Calculated properties

adsorbate-free Ru (0001) facet, surface Ru atom (bonded to H and 9 Ru, and to C of the adsorbate; level with the adsorbate-free surface's top heavy atom; one of 2 alike) beside reacted SiMe3(NHSiMe3) (split into C5H16NSi2 (on Ru) and CH3 (on Ru)), coverage 0.99 per nm² / PBEsol ΔSCF on r2SCAN+rVV10 geometries (remark: its lab check passed, but had no case like this; other products may be lower) / binding energy of the Ru 3d5/2 photoemission line (zero at the Fermi level, calibrated using one measured line): 279.81 eV / Ru 3d5/2 binding energy shift relative to the substrate peak: -0.19 eV
bare RuAl(110), surface Ru atom (bonded to H, 6 Al and 4 Ru, and to Si of the adsorbate; 0.1 Å above the adsorbate-free surface's top heavy atom; one of 2 alike) beside reacted SiH2Cl2 (split into ClSi (on Ru), 2 × H (on Ru) and Cl (on Al and Ru)), coverage 1.00 per nm² / RPBE ΔSCF on r2SCAN+rVV10 geometries (remark: its lab check passed, but had no case like this; its calibration, in a metal, may not carry over; other products may be lower) / binding energy of the Ru 3d5/2 photoemission line (zero at the Fermi level, calibrated using one measured line): 279.04 eV